{"compound": "strontium rhodium iridium germanide (SrRhIrGe2)", "space_group": "I-4m2, No. 119", "system": "neutral point defect V_Rh, 25-atom supercell, elemental reference states", "method": "PET-MAD-S 1.6 (machine-learned potential)", "E_f [eV]": 1.67}
{"compound": "Ti6Pt7Al16", "space_group": "Fm-3m", "method": "mBEEF", "ΔEf [eV/atom]": -0.97}
{"compound": "sodium indium selenide (NaInSe2)", "space_group": "R-3m, No. 166", "method": "LAK", "remark": "doubtful: it includes the strain energy of another functional's geometry", "ΔEf [eV/atom]": -0.99}
{"compound": "rubidium nickel indium chloride (RbNiInCl6)", "space_group": "P312, No. 149", "method": "HSE06", "largest local spin magnetic moment μ_spin [μB]": 1.709}